Computed values

Task: estimate the LAK on r2SCAN geometries result for an O atom (bonded to 2 In, 1 Ga and 1 Zn; 3.04 Å from the defect) at an O vacancy holding two H (charge 0; as two H on metals; the missing O was bonded to 2 Ga and 1 Zn; nearest metals Ga at 1.7 Å, Ga at 1.9 Å, Zn at 2.0 Å, Zn at 3.8 Å and In at 3.9 Å) in glassy InGaZnO$_4$ (remark: such values missed their lab check; a learned potential made the glass).
Answer: quadrupole coupling C_Q of ¹⁷O 2.58 MHz

Q: What does LAK on r2SCAN geometries give for an O atom (bonded to 1 In, 1 Ga and 2 Zn at 1.86 to 2.26 Å) in amorphous oxide with a metal composition of In:Ga:Zn = 1:1:2 (no defects, quench #2) (remark: such values missed their lab check; a learned potential made the glass)?
A: The quadrupole coupling C_Q of ¹⁷O is -3.32 MHz.

Task: estimate the LAK on r2SCAN geometries result for an O atom (bonded to 3 Ga; 2.63 Å from the defect) at an O vacancy holding one H (charge -1; as H on metal; the missing O was bonded to 3 Ga; nearest metals Ga at 1.6 Å, In at 1.8 Å, Ga at 2.1 Å, Ga at 3.1 Å and Ga at 3.4 Å) in amorphous In-Ga oxide (In:Ga = 1:5) (remark: such values missed their lab check; a learned potential made the glass; metals trap two of the electrons, and in HSE06 such forms are almost never as stable as charge +1).
Answer: quadrupole coupling C_Q of ¹⁷O 5.57 MHz

Q: What does LAK on r2SCAN geometries give for an O atom (bonded to 2 In and 2 Zn at 1.94 to 2.20 Å) in amorphous oxide with a metal composition of In:Ga:Zn = 2:1:1 (no defects, quench #6) (remark: such values missed their lab check; a learned potential made the glass)?
A: The quadrupole coupling C_Q of ¹⁷O is 0.92 MHz.